compound  case  functional  remark  shift of the electron barrier (positive if the effective work function rises) [eV]
an N vacancy in a stack of monoclinic HfO2(010) between TiN(001) electrodes with 7.5 more O per nm²  4.4 Å inside the electrode from interface 1, at a site bonded to 6 Ti, 9.4×10¹³ per cm²  LAK  one site in one model; only its sign was checked against measurements  -0.01
substitutional Al_Ti in a TiN(111)/o-Hf<sub>0.5</sub>Zr<sub>0.5</sub>O<sub>2</sub>/TiN(111) stack  in the outermost electrode layer at interface 1, site coordinated by 3 N, 1 O and 1 Zr, areal density 6.3×10¹³ cm⁻²  r²SCAN  one site in one model; includes another atom's leaving its site; the oxide holds a little charge at the Fermi level; only its sign was checked against measurements  0.03
Ti vacancy in a stack of monoclinic ZrO2(010) between TiN(001) electrodes with 5.5 more O per nm²  at a depth of 4.3 Å into the electrode from interface 1, bonded to 6 N, 9.2×10¹³ cm⁻²  r²SCAN  one site in one model; only its sign was checked against measurements  0.02
Mg_Al in the Mo(110)/a-Al<sub>2</sub>O<sub>3</sub>/Mo(110) stack  2.9 Å from the electrode surface plane at interface 1, coordinated by 4 O, 8.9×10¹³ cm⁻²  HSE06  one site in one model; includes another atom's leaving its site; includes a wider rearrangement of the stack; another form of the defect shifts it differently; only its sign was checked against measurements  -0.19
an N vacancy in a stack of amorphous Al2O3 between TaN(001) electrodes  4.4 Å inside the electrode from interface 1, at a site bonded to 6 Ta, 8.0×10¹³ per cm²  LAK  one site in one model; includes a wider rearrangement of the stack; only its sign was checked against measurements  0.05
O_i defect in an MIM stack, Pt(111)/a-HfO<sub>2</sub>/Pt(111)  1.9 Å from the outermost electrode layer at interface 2, areal density 9.9×10¹³ cm⁻²  r²SCAN  one site in one model; includes a wider rearrangement of the stack; only its sign was checked against measurements  0.47
Nb replacing Si in the Ru(0001) / a-SiO<sub>2</sub> / Ru(0001) stack with 1.1 O atoms per nm² in excess  2.5 Å from the electrode surface plane at interface 1, coordinated by 4 O, 10.5×10¹³ cm⁻²  PBEsol  one site in one model; only its sign was checked against measurements  -0.21
Hf-site La in O-enriched W(110)/m-HfO<sub>2</sub>(010)/W(110) (+5.6 O/nm²)  2.7 Å from the electrode surface plane at interface 1, coordinated by 6 O, 9.4×10¹³ cm⁻²  PBEsol  one site in one model; another form of the defect shifts it differently; only its sign was checked against measurements  0.24
Al replacing Si in the Mo(110) / a-SiO<sub>2</sub> / Mo(110) stack with 1.8 O atoms per nm² in excess  interface 1, a-SiO<sub>2</sub> side, 3.2 Å from the electrode's surface plane, site bonded to 4 O, 8.9×10¹³ /cm²  r²SCAN  one site in one model; includes a wider rearrangement of the stack; only its sign was checked against measurements  0.25
Si on Hf's site in a stack of monoclinic HfO2(001) between TaN(001) electrodes  2.5 Å from the electrode's outer plane at interface 1, at a site bonded to 1 N + 6 O, 7.5×10¹³ per cm²  r²SCAN  one site in one model; includes a wider rearrangement of the stack; only its sign was checked against measurements  0.06
oxygen vacancy in W(110)/a-Al<sub>2</sub>O<sub>3</sub>/W(110) stack  interface 1, a-Al<sub>2</sub>O<sub>3</sub> side, 3.7 Å from the electrode's surface plane, site bonded to 3 Al, 8.8×10¹³ /cm²  LAK  one site in one model; only its sign was checked against measurements  0.18
N_O in the Ru(0001)/a-Al<sub>2</sub>O<sub>3</sub>/Ru(0001) stack  d = 1.4 Å from the electrode's outermost plane, interface 1, 2 Al + 1 Ru coordination, 10.5×10¹³ cm^-2  r²SCAN  one site in one model; the defect moves or rebonds away from this site; only its sign was checked against measurements  -0.20
Si site occupied by Ta in a stack of amorphous SiO<sub>2</sub> between two TaN(001) contacts with an extra 4.0 O per nm²  2.2 Å from the electrode surface plane at interface 1, coordinated by 4 O, 8.0×10¹³ cm⁻²  PBEsol  one site in one model; the defect moves or rebonds away from this site; includes another atom's leaving its site; another form of the defect shifts it differently; only its sign was checked against measurements  -0.05
interstitial B in a stack of monoclinic HfO2(001) between Ti3AlC(001) electrodes  in the electrode's outer plane at interface 1, 7.5×10¹³ per cm²  HSE06  one site in one model; run without spin; only its sign was checked against measurements  0.08
an O vacancy in a stack of monoclinic HfO2(010) between Mo(110) electrodes with 5.6 more O per nm²  1.7 Å from the electrode's outer plane at interface 2, at a site bonded to 2 Hf + 2 Mo, 9.4×10¹³ per cm²  HSE06  one site in one model; only its sign was checked against measurements  -0.07
H_i defect in an MIM stack, Ru(0001)/a-HfO<sub>2</sub>/Ru(0001)  1.1 Å from the outermost electrode layer at interface 1, areal density 10.5×10¹³ cm⁻²  HSE06  one site in one model; run without spin; only its sign was checked against measurements  0.02